DFT results

Calculations on the reaction MoO2(acac)2 → C10H13MoO6* + H* (by C-H scission, on the surface's metal atoms; MoO2(acac)2 = bis(acetylacetonato)dioxomolybdenum) on bare TiN(100) slab (1.78 nm² supercell, gas pressure 10 Pa) with transition-state theory on r²SCAN+rVV10 (remark: this method missed its lab check on sticking probabilities; crowded by its periodic images; the adsorbed molecule has a nearly broken bond; with estimated vibrations) yield a Arrhenius activation energy of the reaction from the adsorbed state (250 °C) of 1.04 eV, a log10 of the prefactor of the reaction from the adsorbed state in s⁻¹ (250 °C) of 12.2 and a log10 of the rate constant of the reaction from the adsorbed state in s⁻¹ (250 °C) of 2.2.
With transition-state theory on ωB97M-V//r²SCAN+rVV10, we obtain for the reaction C5H10F3OSi* + H* → C5H11F3OSi at a full inhibitor layer of (dimethylamino)dimethyl(3,3,3-trifluoropropyl)silane (bound by SiMe2(C2H4CF3)(NMe2) + H* → SiC5H10F3* + C2H7N; 2.1 per nm²) on amorphous SiO2 with 4.1 OH per nm² (1.45 nm² cell) (remark: r2SCAN+rVV10 missed its lab check on layers' densities and losses; no saddle was found; one patch of a glass that a learned potential made; the reference surface relaxed to a lower form; the slab has a lower form) a log10 of the net rate per site in s⁻¹, ignoring competing reactions (150 °C) of -15.5, a log10 of the net rate per site in s⁻¹, ignoring competing reactions (250 °C) of -8.8, a log10 of the net rate per site in s⁻¹, ignoring competing reactions (350 °C) of -4.3 and a log10 of the net rate per site in s⁻¹, ignoring competing reactions (450 °C) of -1.1.
Calculations on the reaction O-H* + LaCp3 → O-La(C5H5)2* + CpH (LaCp3 = tris(cyclopentadienyl)lanthanum) at a full inhibitor layer of (dimethylamino)trimethylsilane (bound by SiMe3(NMe2) + H* → SiC3H9* + C2H7N; 2.5 per nm²) on amorphous HfO<sub>2</sub> surface bearing 6.7 OH groups per nm² (1.19 nm² supercell, gas pressure 10 Pa) with transition-state theory on optB88-vdW//r²SCAN+rVV10 (remark: not checked against measurements; one patch of a glass that a learned potential made; with estimated vibrations) yield a Arrhenius activation energy of the reaction from the adsorbed state (250 °C) of 1.98 eV, a log10 of the rate constant of the reaction from the adsorbed state in s⁻¹ (250 °C) of -7.6, a log10 of the reverse rate constant in s⁻¹ (250 °C) of 8.5 and a log10 of the reaction probability per collision (250 °C) of -13.0.
With r²SCAN+rVV10, we obtain for the reaction C4H11O3Si* + H2 → Si(nBu)(OH)3 + H* at a full inhibitor layer of butyltrihydroxysilane (bound by Si(nBu)(OH)3 → SiC4H11O3* + ½ H2; 5.4 per nm²) on bare W(110) surface (1.48 nm² surface unit cell) (remark: this method missed its lab check on layers' densities and losses; a higher saddle may lie on the way) a transition-state energy (relative to the separated reactants) of 1.41 eV and a largest barrier from a minimum on the path itself of 1.68 eV.
With optB88-vdW//r²SCAN+rVV10, we obtain for the reaction Ru(C6H6)(chd) → Ru(chd)* + C6H6* (Ru(C6H6)(chd) = (benzene)(1,3-cyclohexadiene)ruthenium) at a full inhibitor layer of aniline (bound by aniline → C6H6N* + ½ H2; 1.9 per nm²) on bare Ru(0001) surface (1.57 nm² surface unit cell) (remark: not checked against measurements; a higher saddle may lie on the way; from a constrained structure, not a true saddle; the inhibitors move aside, over an unknown barrier; the top may be a constrained point on the way into the layer) a transition-state energy (relative to the separated reactants) of -0.12 eV and a shift of the transition-state energy by the inhibitor (inhibited less uninhibited surface, each at its best site) of 2.27 eV.
Calculations on the reaction HfCp(NMe2)3 → C11H22HfN3* + H* (by C-H scission; HfCp(NMe2)3 = (cyclopentadienyl)tris(dimethylamido)hafnium) at a full inhibitor layer of butanoic acid (bound by nPrCOOH → C4H7O2* + ½ H2; 6.1 per nm²), less one molecule per cell, on bare Cu(111) surface (1.48 nm² surface unit cell) with rev-vdW-DF2//r²SCAN+rVV10 (remark: not checked against measurements; a product has no bond to the surface, and might desorb; the inhibitors move aside, over an unknown barrier) yield a reaction energy (from the separated reactants to the adsorbed products) of 1.03 eV.